Computed values

compound; symmetry; system; theory; result
AlGaZn2Ca(100) slab; I-4m2, No. 119; 4.1 Å thick layer; LDA; average DOS within approximately ±0.2 eV of the Fermi level 0.643 states/eV per atom
K6O2Se(11-20) slab; P-31m, No. 162; 6.9 Å thick layer; r²SCAN; surface energy σ 0.25 J/m^2
Pt3Mn(0001) slab; P63/mmc, No. 194; 6.8 Å thick layer; HSEsol; "average DOS within approximately ±0.2 eV of the Fermi level 0.372 states/eV per atom; spin polarisation in the vicinity of the Fermi level 8.18 %; maximum site-projected spin moment 4.448 μ_B"
GaHf2N; R3m, No. 160; -; PET-MAD-S 1.6 (machine-learned potential); formation energy from the elements -1.20 eV atom⁻¹